{"formula": "bare Ir(111)", "case": "surface Ir atom (bonded to 9 Ir, and to Cl of the adsorbate; level with the adsorbate-free surface's top heavy atom; one of 5 alike) beside reacted GeCl4 (split into Cl3Ge (on Ir) and Cl (on Ir)), coverage 0.98 per nm²", "xc": "r²SCAN on r²SCAN+rVV10 geometries", "remark": "other products may be lower", "Bader charge on Ir in the ground state [e]": 0.05, "Bader charge of Ir with the core hole (hole charge included) [e]": -0.10, "peak-to-peak variation of the initial-state iridium 4f7/2 shift among like atoms [eV]": 0.15}